We ran HSE on C on B's site next to C on B's site in BN [F-43m] (charge +1, spin 1/2, about Cs symmetry, nucleus: N with 1 C at 1.45 Å and 3 B at 1.57 to 1.60 Å, 1.45 Å from the atom with the most spin) and found that its isotropic ¹⁴N hyperfine coupling a is -5.91 MHz, its axial ¹⁴N hyperfine coupling b (A∥ = a + 2b) is 1.30 MHz, its quadrupole coupling eQVzz/h of ¹⁴N is 2.41 MHz, its field-gradient asymmetry η is 0.10, its net spin on the atom (in its Voronoi cell) is 0.009 electrons and its net s spin on the atom (in its PAW sphere) is -0.002 electrons.
We ran DD-PBE0 on HSE06 geometries on a H–Mn defect pair (H_i–Mn_Ga) in GaN (gallium nitride) (charge 0, spin 5/2, about C3v symmetry, nucleus: N with 1 H at 1.01 Å and 3 Ga at 1.95 Å, 2.92 Å from the atom with the most spin) and found that its isotropic ¹⁴N hyperfine coupling a is 2.27 MHz, its axial ¹⁴N hyperfine coupling b (A∥ = a + 2b) is 0.75 MHz, its quadrupole coupling eQVzz/h of ¹⁴N is 1.68 MHz and its net spin on the atom (in its Voronoi cell) is 0.047 electrons.
When a Fe substitutional on Al in AlN (aluminum nitride) (charge 0, spin 5/2, about C3v symmetry, nucleus: N with 3 Al at 1.88 to 1.89 Å and 1 Fe at 1.95 Å, 1.95 Å from the atom with the most spin, mean of 3 alike) is calculated with HSE, the isotropic ¹⁴N hyperfine coupling a is 3.72 MHz, the axial ¹⁴N hyperfine coupling b (A∥ = a + 2b) is 0.88 MHz, the quadrupole coupling eQVzz/h of ¹⁴N is 0.23 MHz, the field-gradient asymmetry η is 0.24, the net spin on the atom (in its Voronoi cell) is 0.169 electrons and the net s spin on the atom (in its PAW sphere) is 0.008 electrons.
We ran HSE on C on Si's site next to Ge on Si's site in beta-Si3N4 [P63/m] (charge +1, spin 1/2, about C1 symmetry, nucleus: N with 2 Si at 1.72 to 1.73 Å, with the most spin) and found that its isotropic ¹⁴N hyperfine coupling a is 24.7 MHz, its axial ¹⁴N hyperfine coupling b (A∥ = a + 2b) is 37.2 MHz, its quadrupole coupling eQVzz/h of ¹⁴N is 5.07 MHz, its field-gradient asymmetry η is 0.63, its net spin on the atom (in its Voronoi cell) is 0.781 electrons and its net s spin on the atom (in its PAW sphere) is 0.019 electrons.